Computed values

Task: estimate the r²SCAN+D3(BJ) result for the point defect Pt(Ga)^× (site 1 of 3) in Sr2Ir3PtGa4 (P-4m2) (relative to the pure elements, supercell of 30 atoms).
Answer: ΔEf 1.16 eV

Q: What does DFT-r2SCAN give for the point defect V(Ir)^× (site 2 of 2) in Sc3IrO6 (R-3) (relative to the pure elements, supercell of 40 atoms) (remark: doubtful: the run may have ended in a false, metastable or unconverged electronic or spin state)?
A: The ΔEf is 1.55 eV.

Task: estimate the BEEF-vdW result for the point defect Ag(K)^× in CsKAgSb (P21/m) (relative to the pure elements, supercell of 32 atoms) (remark: doubtful: it includes the strain energy of another functional's geometry).
Answer: ΔEf 1.19 eV

Task: estimate the vdW-DF3-opt1 result for a neutral Al-on-Y antisite (13-fold site) in Y9Al3N2 (P-3m1) (28-atom cell, from the pure elements) (remark: doubtful: it includes the strain energy of another functional's geometry).
Answer: ΔEf 0.51 eV

Task: estimate the PET-OMat-S (machine-learned potential) result for the point defect V(Sn)^× (site 1 of 3) in Sn3Ge3Si8 (R3m) (relative to the pure elements, supercell of 42 atoms) (remark: doubtful: a label or description may not fit the structure that was computed).
Answer: ΔEf 1.80 eV

Task: estimate the DFT-PBEsol result for a neutral Zr interstitial in MgZr3C2 (P63/mmc) (36-atom cell, from the pure elements).
Answer: ΔEf 0.76 eV

Task: estimate the DFT-r2SCAN result for the point defect V(N)^× (site 4 of 6) in InGa3Al2N6 (P3m1) (relative to the pure elements, supercell of 36 atoms).
Answer: ΔEf 4.51 eV

Q: What does MS1 give for the point defect V(Ag)^× in Ba2CaAg2S4 (C2/m) (relative to the pure elements, supercell of 36 atoms) (remark: doubtful: it includes the strain energy of another functional's geometry)?
A: The ΔEf is 0.67 eV.

Task: estimate the DFT (LDA) result for the point defect V(O)^× (next to 2 Hf and 2 Zn) in Zn2HfO4 (Imma) (relative to the pure elements, supercell of 28 atoms).
Answer: ΔEf 6.14 eV

Q: What does DFT-r2SCAN give for a neutral Se vacancy in PbSe (P-3m1) (36-atom cell, Pb-rich) (remark: doubtful: the cells may differ in a second way, such as a distortion that only some of them made, so their differences needn't come from the stated change)?
A: The ΔEf is 0.76 eV.

Q: What does DFT-PBEsol give for the point defect Cl(i)^× in Ca2NiTe4O10Cl2 (P-1) (relative to the pure elements, supercell of 38 atoms)?
A: The ΔEf is 0.82 eV.

Q: What does DFT-PBEsol give for the point defect Si(i)^× in Sr2Zn3Ga4Si (P-4m2) (relative to the pure elements, supercell of 30 atoms)?
A: The ΔEf is 2.23 eV.

Q: What does PET-MAD-S 1.6 (machine-learned potential) give for a neutral Si vacancy in a sheet of Hf2SiAsTe2 (54-atom cell, from the pure elements)?
A: The ΔEf is 0.57 eV.

Q: What does DFT-PBEsol give for the point defect O(i)^× in hexagonal LaH3O3 (relative to the pure elements, supercell of 28 atoms)?
A: The ΔEf is 0.41 eV.

Task: estimate the MS0 result for the point defect V(Pb)^× (site 3 of 4) in Pb4Sn3S7 (Cm) (relative to the pure elements, supercell of 42 atoms) (remark: doubtful: it includes the strain energy of another functional's geometry).
Answer: ΔEf 1.08 eV

Task: estimate the DFT (LDA) result for the point defect Pb(Te)^× (site 4 of 7) in Pb3CdSn3Te7 (P1) (relative to the pure elements, supercell of 28 atoms) (remark: doubtful: it includes the strain energy of another functional's geometry).
Answer: ΔEf 1.64 eV

Q: What does PET-OMAD-S (machine-learned potential) give for a neutral Ag vacancy (site 1 of 2) in Ag2CuSiS4 (I-4) (32-atom cell, from the pure elements)?
A: The ΔEf is 0.90 eV.

Task: estimate the DFT-HSE06 result for a neutral Nb-on-Rh antisite (site 2 of 2) in HfNbRh6 (P4/mmm) (32-atom cell, from the pure elements) (remark: doubtful: it includes the strain energy of another functional's geometry).
Answer: ΔEf 0.77 eV

Task: estimate the BEEF-vdW result for a neutral Co-on-Mn antisite in MnRuCoGa (F-43m) (32-atom cell, from the pure elements) (remark: doubtful: it includes the strain energy of another functional's geometry).
Answer: ΔEf 0.85 eV

Task: estimate the DFT-r2SCAN result for a neutral Ti vacancy in TiWRu3Co3 (P4mm) (32-atom cell, from the pure elements).
Answer: ΔEf 4.26 eV

Q: What does DFT-HSE06 give for the point defect Sn(Ge)^× (site 5 of 9) in Sn3Ge9Si2 (P1) (relative to the pure elements, supercell of 28 atoms) (remark: doubtful: it includes the strain energy of another functional's geometry)?
A: The ΔEf is 0.22 eV.

Task: estimate the rev-vdW-DF2 result for the point defect V(Ga)^× (site 1 of 4) in In3Ga4Sb7 (P1) (relative to the pure elements, supercell of 28 atoms) (remark: doubtful: it includes the strain energy of another functional's geometry).
Answer: ΔEf 1.64 eV

Task: estimate the r²SCAN+D3(BJ) result for the point defect S(Se)^× in Ag2HgGeS2Se2 (C2) (relative to the pure elements, supercell of 32 atoms) (remark: doubtful: it includes the strain energy of another functional's geometry).
Answer: ΔEf -0.10 eV

Task: estimate the PET-OMat-S (machine-learned potential) result for a neutral P vacancy (next to 1 P) in InGaP2 (R-3m) (32-atom cell, from the pure elements).
Answer: ΔEf 1.37 eV